Computed values

Crystal; Symmetry; System; Theory; Remark; Distance between the Ru-Ru neighbours that the load stretches most (at 5% tensile strain) [Å]; Distance between the Ru-Ru neighbours that the load stretches most (at 7.5% tensile strain) [Å]; Distance between the Ru-Ru neighbours that the load stretches most (at 10% tensile strain) [Å]; Distance between the Ru-Ru neighbours that the load stretches most (at 12.5% tensile strain) [Å]; Distance between the Ru-Ru neighbours that the load stretches most (at 15% tensile strain) [Å]; Distance between the Ru-Ru neighbours that the load stretches most (at 17.5% tensile strain) [Å]
Ru; No. 225; under a constant hydrostatic pressure of 4 GPa, in tension along [111], other stresses relaxed, stress and strain counted from the hydrostatic state; DFT-r2SCAN; past the first instability in r2SCAN; 2.748; 2.791; 2.834; 2.878; 2.922; 2.966